formula & case & method & remark & shortest chlorine-aluminum distance [Å] & Bader charge of the Cl solute [e] & segregation-induced normal expansion of the grain boundary, relative to the undecorated boundary [Å] \\
\hline
Cl substituting for Al at the Σ5 (310)[001] symmetric tilt grain boundary in θ-CuAl2 & with 1.1 solute atoms per square nanometre & DFT (r2SCAN) & may include another fault beside the boundary & 2.43 & -1.07 & 0.01 \\